With r²SCAN+U, we obtain for Bi₄CuCoO₈ (No. 81) a formation energy per atom of -1.2 eV/atom.
With PBE, we obtain for PrZn₃ (No. 62) a formation energy per atom of -0.3 eV/atom.
With r²SCAN+U, we obtain for FeThI₅Br (No. 1) a formation energy per atom of -1.1 eV/atom.
With r2SCAN, we obtain for MnCoIrGe (P4/nmm) a formation energy per atom of -0.3 eV/atom.
Calculations on LuPt₂Si₂ (No. 139) with r2SCAN yield a formation energy per atom of -1.0 eV/atom.
Calculations on KBa2Nb3O10 (Amm2) with r2SCAN yield a formation energy per atom of -3.0 eV/atom.
Calculations on Cs₃NiO₂(O₂)₂ (No. 2) with r²SCAN+U yield a formation energy per atom of -1.1 eV/atom.
With HSEsol, we obtain for HeZnTe (No. 216) a formation energy per atom of -0.2 eV/atom.
With r2SCAN, we obtain for Hf5Rh4Au2Sn6 (Cm) a formation energy per atom of -0.6 eV/atom.
With r²SCAN+rVV10, we obtain for TlC₄F (No. 1) a formation energy per atom of -0.6 eV/atom.
With r2SCAN, we obtain for PaRu₂Ga (No. 225) a formation energy per atom of -0.5 eV/atom.
With PBE, we obtain for Rb2NaRhF6 (Fm-3m) a formation energy per atom of -2.4 eV/atom.
Calculations on BaAuIn3 (I4mm) with r2SCAN yield a formation energy per atom of -0.6 eV/atom.
Calculations on Ag₂SiP₂ (No. 122) with HSEsol yield a formation energy per atom of -0.1 eV/atom.
Calculations on Ba2ZnGe2OS6 (P-421m) with r2SCAN yield a formation energy per atom of -1.5 eV/atom.
With r²SCAN+U, we obtain for Be₂Cr₃F₁₃ (No. 166) a formation energy per atom of -3.2 eV/atom.